DFT results

With r2SCAN+rVV10, we obtain for KPbMgCl6 (P-31c) an occupied Cl 3p band center relative to the valence band maximum of -2.23 eV.